DFT results

Within r2SCAN meta-GGA, bismuth scandate(10-1) (C2/c) is found to have an E<sub>surf</sub> of 0.8 J m⁻².
Within r2SCAN meta-GGA, Li<sub>9</sub>Hf<sub>27</sub>N<sub>32</sub> (R-3m) is found to have a bulk modulus K of 218 GPa.
Within r2SCAN meta-GGA, Pb<sub>2</sub>GaTaO<sub>6</sub> (R3) is found to have a ΔE<sub>f</sub> of -2.1 eV atom⁻¹.
The (120) surface of Pt2B (Pnnm) was studied in r2SCAN meta-GGA, where its E<sub>surf</sub> equals 1.6 J m⁻².
La2PtSi2 (C2/m) was studied in r2SCAN meta-GGA, where its shear modulus equals 41 GPa and its elastic modulus equals 104 GPa.
Within r²SCAN+U+rVV10, Na<sub>3</sub>Co<sub>7</sub>O<sub>14</sub> (Cm) is found to have a shear modulus of 46 GPa and an elastic modulus of 120 GPa.
Within r2SCAN meta-GGA, Pd<sub>4</sub>Sn(121) (I4/m) is found to have a work function φ of 4.9 eV.
Within HSE06 hybrid DFT, CaCdW<sub>2</sub>O<sub>8</sub> (I-4) is found to have a computed E<sub>g</sub> of 4.7 eV.